- SnPb3 [I-42d]: DFT (r2SCAN) density 9.839 g/cm³, mean distance to the nearest neighbour 3.137 Å, lattice constant a 8.747 Å, lattice constant c 6.532 Å, mean distance from Sn to its 6 nearest neighbours 3.152 Å, mean distance from Pb to its 6 nearest neighbours 3.249 Å
- HfTiNi2GaBi [Fdd2]: hybrid DFT (HSE06) density 9.938 g/cm³, mean distance to the nearest neighbour 2.470 Å, lattice constant a 8.328 Å, lattice constant b 8.452 Å, lattice constant c 11.82 Å, mean distance from Hf to its 10 nearest neighbours 2.818 Å
- Mn2FeCo7 [P1]: DFT (PBEsol) density 8.852 g/cm³, mean distance to the nearest neighbour 2.386 Å, lattice constant a 4.616 Å, lattice constant b 4.619 Å, lattice constant c 6.078 Å, mean distance from Fe to its 8 nearest neighbours 2.400 Å
- La3In3Sc2O12 [R3]: hybrid DFT (HSE06) density 5.936 g/cm³, mean distance to the nearest neighbour 2.158 Å, lattice constant a 9.471 Å, lattice constant c 11.27 Å, mean distance from In to its 6 nearest neighbours 2.242 Å, mean distance from La to its 6 nearest neighbours 2.402 Å